Simulation summary

We ran r2SCAN meta-GGA on the (110) surface of ScWTc2 (Fm-3m) (remark: on (110), next to Sc and Tc) and found that its activation barrier Ea for CH4(ads) dissociation calculated with the r2SCAN functional is 0.48 eV, its r2SCAN E_act for surface dissociation of CH4 (gas-phase initial state) is 0.361 eV and its ETS for CH4 dissociation in r2SCAN is 0.36 eV.
When the (20-1) surface plane of gallium titanium oxide Ga2Ti7O6 (C2/m) is calculated with r2SCAN meta-GGA (remark: on the O side of (20−1), next to Ti), the activation barrier Ea for CH4(ads) dissociation calculated with the r2SCAN functional is 0.58 eV, the r2SCAN E_act for surface dissociation of CH4 (gas-phase initial state) is 0.442 eV and the ETS for CH4 dissociation in r2SCAN is 0.44 eV.
When the (111) surface of MnPd7 (Fm-3m) is calculated with r2SCAN meta-GGA (remark: on the Pd side of (111), next to Pd), the activation barrier Ea for CH4(ads) dissociation calculated with the r2SCAN functional is 0.90 eV, the r2SCAN E_act for surface dissociation of CH4 (gas-phase initial state) is 0.796 eV, the r2SCAN energy of CH4 fragments coadsorbed on neighboring sites is 0.28 eV and the ETS for CH4 dissociation in r2SCAN is 0.80 eV.
When the (01-12) surface plane of manganese gallium vanadium selenide Mn3GaVSe8 (R3m) is calculated with r2SCAN meta-GGA (remark: on the MnSe2 side of (01−12), C next to Mn, H to Se), the activation barrier Ea for CH4(ads) dissociation calculated with the r2SCAN functional is 1.98 eV, the r2SCAN E_act for surface dissociation of CH4 (gas-phase initial state) is 1.925 eV, the r2SCAN energy of CH4 fragments coadsorbed on neighboring sites is 1.36 eV and the ETS for CH4 dissociation in r2SCAN is 1.92 eV.
When the (100) surface plane of intermetallic HfMoAl (Amm2) is calculated with r2SCAN meta-GGA (remark: on the MoAl2 side of (100), next to Mo), the activation barrier Ea for CH4(ads) dissociation calculated with the r2SCAN functional is 0.78 eV, the r2SCAN E_act for surface dissociation of CH4 (gas-phase initial state) is 0.639 eV and the ETS for CH4 dissociation in r2SCAN is 0.64 eV.
We ran r2SCAN meta-GGA on the (001) surface plane of silver mercury aluminum sulfide AgHg2AlS4 (I-42m) (remark: on (001), C next to Hg, H to S) and found that its activation barrier Ea for CH4(ads) dissociation calculated with the r2SCAN functional is 2.38 eV, its r2SCAN E_act for surface dissociation of CH4 (gas-phase initial state) is 2.298 eV, its r2SCAN energy of CH4 fragments coadsorbed on neighboring sites is 0.70 eV and its ETS for CH4 dissociation in r2SCAN is 2.30 eV.
We ran r2SCAN meta-GGA on the (001) surface of Y2Bi (I4/mmm) (remark: on (001), next to Y) and found that its activation barrier Ea for CH4(ads) dissociation calculated with the r2SCAN functional is 1.27 eV, its r2SCAN E_act for surface dissociation of CH4 (gas-phase initial state) is 1.106 eV, its r2SCAN energy of CH4 fragments coadsorbed on neighboring sites is -0.18 eV and its ETS for CH4 dissociation in r2SCAN is 1.11 eV.
We ran r2SCAN meta-GGA on the (0001) surface plane of CuGeAsS (R3m) (remark: on the Cu side of (0001), next to Cu) and found that its activation barrier Ea for CH4(ads) dissociation calculated with the r2SCAN functional is 2.23 eV, its r2SCAN E_act for surface dissociation of CH4 (gas-phase initial state) is 2.156 eV, its r2SCAN energy of CH4 fragments coadsorbed on neighboring sites is 2.15 eV and its ETS for CH4 dissociation in r2SCAN is 2.16 eV.
We ran r2SCAN meta-GGA on the (010) surface of wurtzite-stannite Cu2CdGeS4 (Pmn21) (remark: on (010), C next to Cu, H to Cu and S) and found that its activation barrier Ea for CH4(ads) dissociation calculated with the r2SCAN functional is 2.37 eV, its r2SCAN E_act for surface dissociation of CH4 (gas-phase initial state) is 2.27 eV, its r2SCAN energy of CH4 fragments coadsorbed on neighboring sites is 2.25 eV and its ETS for CH4 dissociation in r2SCAN is 2.27 eV.
When the (110) surface plane of chalcopyrite CdSnAs2 is calculated with r2SCAN meta-GGA (remark: on (110), C next to Sn, H to As and Sn), the activation barrier Ea for CH4(ads) dissociation calculated with the r2SCAN functional is 1.96 eV, the r2SCAN E_act for surface dissociation of CH4 (gas-phase initial state) is 1.868 eV and the ETS for CH4 dissociation in r2SCAN is 1.87 eV.
We ran r2SCAN meta-GGA on the (10-10) surface plane of yttrium germanide Y2Ge (P-62m) (remark: on (10−10), next to Y) and found that its activation barrier Ea for CH4(ads) dissociation calculated with the r2SCAN functional is 0.79 eV, its r2SCAN E_act for surface dissociation of CH4 (gas-phase initial state) is 0.558 eV, its r2SCAN energy of CH4 fragments coadsorbed on neighboring sites is -1.40 eV and its ETS for CH4 dissociation in r2SCAN is 0.56 eV.
We ran r2SCAN meta-GGA on the (100) surface of Ca3Al2Ge3 (Pnma) (remark: on (100), C next to Ca, H to Ca and Ge) and found that its activation barrier Ea for CH4(ads) dissociation calculated with the r2SCAN functional is 1.24 eV, its r2SCAN E_act for surface dissociation of CH4 (gas-phase initial state) is 1.061 eV and its ETS for CH4 dissociation in r2SCAN is 1.06 eV.
When the (10-12) surface plane of strontium gold phosphide SrAuP (P63/mmc) is calculated with r2SCAN meta-GGA (remark: on (10−12), C next to Sr, H to P and Sr), the activation barrier Ea for CH4(ads) dissociation calculated with the r2SCAN functional is 1.49 eV, the r2SCAN E_act for surface dissociation of CH4 (gas-phase initial state) is 1.308 eV and the ETS for CH4 dissociation in r2SCAN is 1.31 eV.
When the (221) surface of Mn3Ni5 (Cmmm) is calculated with r2SCAN meta-GGA (remark: on (221), C next to Mn, H to Mn and Ni), the activation barrier Ea for CH4(ads) dissociation calculated with the r2SCAN functional is 1.03 eV, the r2SCAN E_act for surface dissociation of CH4 (gas-phase initial state) is 0.958 eV and the ETS for CH4 dissociation in r2SCAN is 0.96 eV.
When the (100) surface plane of A15 Nb3Ir is calculated with r2SCAN meta-GGA (remark: on the Nb2Ir side of (100), next to Nb), the activation barrier Ea for CH4(ads) dissociation calculated with the r2SCAN functional is 0.34 eV, the r2SCAN E_act for surface dissociation of CH4 (gas-phase initial state) is 0.104 eV, the r2SCAN energy of CH4 fragments coadsorbed on neighboring sites is -0.87 eV and the ETS for CH4 dissociation in r2SCAN is 0.10 eV.
When the (010) surface of Ba3In3Al2 (Cmcm) is calculated with r2SCAN meta-GGA (remark: on (010), C next to Ba, H to Ba and In), the activation barrier Ea for CH4(ads) dissociation calculated with the r2SCAN functional is 1.35 eV, the r2SCAN E_act for surface dissociation of CH4 (gas-phase initial state) is 1.232 eV, the r2SCAN energy of CH4 fragments coadsorbed on neighboring sites is 0.44 eV and the ETS for CH4 dissociation in r2SCAN is 1.23 eV.